Computed values

Task: estimate the RPBE result for methanol adsorbed on clean IrO<sub>2</sub>(110) (coverage 0.83 per nm², intact) (remark: the thin slab distorts).
Answer: d<sub>min</sub>(O_ads-Ir_surf) 2.14 Å